DFT results

Q: What does HISS give for SrCa2Au3 [P4/mmm]?
A: The electronic density of states near the Fermi level (within about 0.2 eV) is 0.599 states/eV per atom.

Task: estimate the DFT (PBEsol) result for W_Sc in Sc6Si2C [Fm-3m, No. 225] (1 in every 24 substituted).
Answer: substitutional energy 1.6 eV

Q: What does WC give for the (110) face of HfCu2In [Fm-3m, No. 225] (4.5 Å thick layer)?
A: The electronic density of states near the Fermi level (within about 0.2 eV) is 0.689 states/eV per atom.

Q: What does HSE06 hybrid DFT give for I_Te (site 2 of 2) in Pb4SnSe2Te3 [C2/m, No. 12] (1 in every 9 substituted) (remark: doubtful: it includes the strain energy of another functional's geometry)?
A: The substitutional energy is 0.2 eV.

Q: What does DFT (PBEsol) give for W_Nb (next to 1 In, 12 Mn and 3 Nb) in Nb3Mn8In [P3m1, No. 156] (1 in every 9 substituted)?
A: The unit-cell edge length a is 4.739 Å, the c lattice constant is 7.846 Å, the ⟨d⟩ from the doped site to its 16 NNs is 2.800 Å and the relative change in volume per atom is -0.530 %.

Task: estimate the HSE06 hybrid DFT result for a vanadium dopant on a Hf site in ScHfZr6 [Amm2, No. 38] (1 in every 4 substituted).
Answer: electronic density of states near the Fermi level (within about 0.4 eV) 0.626 states/eV per atom

Task: estimate the sX-LDA result for a two-dimensional crystal of MoSTe [Pmmn, No. 59] (1L).
Answer: theoretical minimum direct band gap 1.475 eV

Task: estimate the DFT (PBEsol) result for the (11-20) surface of ZrAgAl [P63/mmc] (6.8 Å film).
Answer: electronic density of states near the Fermi level (within about 0.2 eV) 1.003 states/eV per atom